{"formula": "rutile HfO2", "sg": "P42/mnm", "xc": "r²SCAN", "remark": "doubtful: it includes the strain energy of another functional's geometry", "energy relative to the fluorite structure [meV/atom]": -51.99}
{"formula": "zirconium dioxide", "sg": "P42/nmc, No. 137", "xc": "TPSS", "remark": "doubtful: it includes the strain energy of another functional's geometry", "energy relative to the fluorite structure [meV/atom]": -18.62}